compound; symmetry; functional; elastic constant C24 [GPa]; elastic constant C25 [GPa]; elastic constant C26 [GPa]; elastic constant C34 [GPa]; elastic constant C35 [GPa]; elastic constant C36 [GPa]
C12H20CoN2O12; #2; r²SCAN+U+rVV10; -12.0; 1.8; -12.6; -4.9; -2.4; -6.2